DFT results

GGA-PBEsol run on W₂Hf₂CaS₆ (P4/mmm, no. 123), at 5 GPa finished: average volume per atom = 18.1 Å³ per atom